Computed values

According to DFT-r2SCAN, SnNa2BrI3 in I4mm has an electron effective mass of 0.17 m_e.

At the DFT-r2SCAN level, Zn2SeTe in P3m1 shows an electron effective mass of 0.13 m_e.

According to DFT-PBEsol, BiLuO4 in I41/amd has an electron effective mass of 0.16 m_e.

According to MVS, C18H12N4 in P-1 (P = 0.5 GPa) has an electron effective mass of 1.45 m_e.

According to DFT (LDA), AlCdPS in R3m has an electron effective mass of 0.17 m_e.

According to DFT-r2SCAN, SnIn5AsP2Te in P1 has an electron effective mass of 0.03 m_e.

At the SCAN level, BiMoN3 in Ama2 (+1% uniaxial strain along [100]) shows an electron effective mass of 0.39 m_e.

According to DFT-r2SCAN, CuKSe in P4/nmm has an electron effective mass of 0.16 m_e.

At the DFT-PBEsol level, Bi2MgBa2 in Cmc21 (-0.8% uniaxial deformation along [010]) shows an electron effective mass of 0.09 m_e.

At the DFT-PBEsol level, MgSnBr6 in P312 shows an electron effective mass of 0.17 m_e.

At the DFT-PBEsol level, AuRbH2S2 in Pm shows an electron effective mass of 0.23 m_e.

According to DFT (LDA), SnBi2GeSb2Te8 in Pm has an electron effective mass of 0.13 m_e.

At the DFT-PBEsol level, Pb4CdS4Se in R3m (+1.5% uniaxial deformation along [11-20]) shows an electron effective mass of 0.14 m_e.

At the SCAN level, W3Se2Te4 in P3m1 (+0.8% uniaxial strain along [1-100]) shows an electron effective mass of 0.40 m_e.

According to DFT-PBEsol, Sc2Sr2O5 in P4/mmm (-3% uniaxial deformation along [100]) has an electron effective mass of 0.73 m_e.

According to DFT-r2SCAN, MgCd2ZnTe4 in R3m (-0.75% biaxial strain in the (0001) plane) has an electron effective mass of 0.13 m_e.

According to DFT (LDA), Ag2BaC2O6 in P-3 has an electron effective mass of 0.71 m_e.

According to HSE06+D3, C4Cl3CoO4Si in R3 (remark: doubtful) has an electron effective mass of 7.67 m_e.

According to DFT-HSE06, InCd2AgSe4 in Cm has an electron effective mass of 0.10 m_e.

According to r2SCAN+rVV10, CoGaInScO6 in R3 (remark: doubtful) has an electron effective mass of 2.58 m_e.

At the DFT-PBEsol level, Ti7HfO16 in P1 shows an electron effective mass of 1.57 m_e.

According to DFT-HSE06, In2S3 in Cc (-3% uniaxial deformation along [010]) has an electron effective mass of 0.24 m_e.

At the r2SCAN+D3(BJ) level, PtBr2I2 in Cmmm (remark: doubtful) shows an electron effective mass of 0.28 m_e.

At the SCAN+rVV10 level, MgCN2 in R-3m (-1.5% equibiaxial strain in (11-20)) (remark: doubtful) shows an electron effective mass of 0.93 m_e.

According to r2SCAN-L, GaAl7P2As6 in Pmm2 has an electron effective mass of 0.33 m_e.

At the BEEF-vdW level, C6H2B2Cl2O4 in P-1 (remark: doubtful) shows an electron effective mass of 2.67 m_e.

According to TASK, CaSr2NAs in Imma has an electron effective mass of 0.33 m_e.

According to GLLB-SC, Zn3Hg2MgTe6 in Pmm2 (P = 2 GPa) has an electron effective mass of 0.08 m_e.

At the DFT-PBEsol level, Al3In2P5 in R3m (under biaxial strain of +1.5% in the (10-10) plane, other dimensions fixed) shows an electron effective mass of 0.37 m_e.

According to vdW-DF3-opt2, HgCd2MgS4 in I-42m (+1.6% uniaxial deformation along [100]) has an electron effective mass of 0.13 m_e.

At the r2SCAN+SOC level, CBr3F3Si in C2/m (lattice fixed to that of CCl3F3Si) shows an electron effective mass of 1.37 m_e.

At the r2SCAN+D3(BJ) level, MgAt2 in P-3m1 shows an electron effective mass of 0.17 m_e.